With DFT-r2SCAN, we obtain for ScZr<sub>2</sub>Rh (No. 139) an imaginary dielectric function ε<sub>2</sub> (interband only) at 0.5 eV of 83, an imaginary dielectric function ε<sub>2</sub> (interband only) at 0.75 eV of 49, an imaginary dielectric function ε<sub>2</sub> (interband only) at 1 eV of 40, an imaginary dielectric function ε<sub>2</sub> (interband only) at 1.25 eV of 28, an imaginary dielectric function ε<sub>2</sub> (interband only) at 1.5 eV of 24 and an imaginary dielectric function ε<sub>2</sub> (interband only) at 2 eV of 19.

With r²SCAN+rVV10, we obtain for Rb<sub>3</sub>TeSe (No. 174) an electron effective mass of 0.35 m0.

Calculations on half-Heusler MnAuSb with DFT-r2SCAN yield a magnitude of m<sub>s</sub>(Mn) with SOC of 4.35 Bohr magnetons.

Calculations on RhGa<sub>5</sub> (No. 140) with DFT-r2SCAN yield a perceptual lightness L* of 81, a CIELAB a* of -2, a b* value of -2 and a CIE 1976 a,b chroma of 3.

With r²SCAN+rVV10, we obtain for Ag<sub>3</sub>Bi<sub>3</sub>ZrSe<sub>8</sub> (No. 166) a 4d orbital population per Ag atom (occupied states) of 9.8, a band center ε_4d − E<sub>VBM</sub> of occupied Ag states of -3.83 eV, a 6s orbital population per Bi atom (occupied states) of 2.0, a band center ε_6s − E<sub>VBM</sub> of occupied Bi states of -10.81 eV, a 6p orbital population per Bi atom (occupied states) of 2.3 and a 4d orbital population per Zr atom (occupied states) of 2.5.

Calculations on HfTa2N4 (Cmcm) with DFT-HSE06 yield a theoretical fundamental gap including spin–orbit effects of 0.00 eV.

With DFT-r2SCAN, we obtain for Sr<sub>2</sub>MgN<sub>2</sub> (No. 72) an energy separation ΔE to the next valence band of 0.51 eV.

With DFT-r2SCAN, we obtain for MgPd<sub>2</sub>Sb (No. 194) a size of the Pd NMR quadrupolar coupling C<sub>Q</sub> of 45.3 MHz, a highest ν<sub>NQR</sub>(Pd) of 13.6 MHz, a V<sub>zz</sub>(Sb) of -7.19 ×10²¹ V/m², a Sb-site field-gradient asymmetry parameter of 0.00, a size of the Sb NMR quadrupolar coupling C<sub>Q</sub> of 94.4 MHz and a highest ν<sub>NQR</sub>(Sb) of 28.3 MHz.

Calculations on Ta<sub>6</sub>ReTc (No. 139) with DFT-r2SCAN yield a Fermi-level DOS projected onto Ta 5d orbitals (per eV per Ta atom) of 0.51, a Fermi-level DOS projected onto Re 5d orbitals (per eV per Re atom) of 0.27 and a Fermi-level DOS projected onto Tc 4d orbitals (per eV per Tc atom) of 0.28.

Calculations on Ba<sub>6</sub>PtN (No. 162) with r²SCAN+rVV10 yield a density of states at the Fermi energy of 0.59 per eV per atom.

Calculations on SrCaMg2Si2 (P-3m1) with DFT-r2SCAN yield an average Bader charge of Sr of 1.37 e, an average Bader charge of Ca of 1.29 e, an average Bader charge of Mg of 1.44 e and an average Bader charge of Si of -2.77 e.

With DFT-HSE06, we obtain for Y[B(OH)4](SO4)·2H2O (P-1) a theoretical band gap E<sub>g</sub> of 7.50 eV.